DFT results

r²SCAN+rVV10 gives the band of the Si-H stretch of SiH bonded to three Si (2 modes per cell) beside the reacting site before the step SiHCl3(g) → SiHCl2* + Cl* (at two bonded surface atoms (bare Ge and bare Ge)) on otherwise hydrogen-terminated Si(110) surface (in-plane cell area of 1.3 nm²) (remark: not checked against measurements) an out-of-plane IR intensity per cell of 15 km/mol.
r²SCAN+rVV10 gives polar orthorhombic (Pca21) Hf₀.₅Zr₀.₅O₂ with Sr on 3.12% of the cation sites and Ta on 6.25% of the cation sites (unstressed, one Zr₁₅Hf₁₄Ta₂SrO₆₄ SQS, uniform polarization inversion, SA-type oxygen displacement across the cation planes, Pbcm structure on the path) a saddle-point volume per cation site of 32.95 Å^3 and a calculated electronic band gap (at the transition state) of 4.1 eV.